Calculated properties

formula	space group	case	theory	result
Ga₄V₂Sc(101) surface	I4/mmm	slab thickness = 16.0 Å	r²SCAN+D3(BJ)-ATM	density of states within about 0.2 eV of the Fermi energy 0.637 states/eV per atom
Ti₂BN(100) surface	Cmcm	slab thickness = 4.7 Å	HSE	WF 3.67 eV
PdSrSb	-	slab model of the (112̄0) surface, about 9 Å thick, orientation given in the ordered crystal's axes, with phosphorus in place of the outermost antimony	GGA-PBEsol	WF 3.45 eV
ZnCs₄As₂	R3̄m	-	GGA-PBEsol	calculated Eg 0.72 eV
InBi2Se4	R-3m	sheet, 2 layers	DFT-LDA	density of states within about 0.2 eV of the Fermi energy 0.622 states/eV per atom
SnCdGe₂O₆(001) surface	C2/c	slab thickness = 7.9 Å	HISS	calculated min. direct gap 2.866 eV
Pd₂B(010) surface	Pnnm	slab thickness = 7.6 Å	GGA-PBEsol	surface energy σ 1.87 J/m2
PtSbTe	P2₁3	-	HSE	density of states within about 0.4 eV of the Fermi energy 0.394 states/eV per atom